Simulation summary

In2GaAl2As5 (indium gallium aluminum arsenide) (space group Imm2), neutral aluminum-on-arsenic antisite (site 1 of 5), periodic cell with 30 atoms | RS-DDH (remark: doubtful: the moment doesn't fit the electron count, so bands are partly filled on this k-mesh) | M_tot per cell 1 Bohr magnetons | largest local magnetic moment (spin contribution) 0.089 Bohr magnetons
IrF3 (iridium fluoride) (space group R-3c), (10-10) face, 4.3-Å-thick slab | DFT (r2SCAN) (remark: doubtful) | electron work function 7.44 eV
La2Ru5Si4 (lanthanum ruthenium silicide) (space group Fmmm) | DFT (PBEsol) | bulk modulus B 159 GPa
wolframite-type ScTaO4 (space group P2/c), As substituting for Sc, 1 in 4 | GW (G₀W₀@r²SCAN) | calculated largest energy gap near the Fermi level 4.301 eV | calculated E_gap (HOMO-LUMO) 4.301 eV
Ti-Mo-Co compound Ti6MoCo5 (space group Cmmm) | DFT (PBEsol) | bulk modulus B 195 GPa
α-Li2O, palladium replacing lithium, on 1 of 32 sublattice sites | WC (remark: doubtful: it includes the strain energy of another functional's geometry) | substitution energy 5.05 eV
Mn-Rh-Ni compound Mn2Rh9Ni (space group P4/mmm), cobalt replacing nickel, on 1 of 4 sublattice sites | DFT (r2SCAN) (remark: doubtful) | unit-cell edge length a 3.779 angstrom | c 11.37 angstrom | average distance from the dopant site to its 12 nearest neighbors 2.659 angstrom | volume change per atom 0.110 %
Ge5Te6 (space group C2/m), (110) surface, 5.8 Å film | DFT (LDA) (remark: doubtful: the cells may differ in a second way, such as a distortion that only some of them made, so their differences needn't come from the stated change) | electron work function 4.83 eV